With r²SCAN+rVV10, we obtain for Cs6CdO4 (space group P63mc) an energy above hull of 2 meV/atom, a cohesive energy of 2.83 eV/atom and a density of 5.75 g/cm³.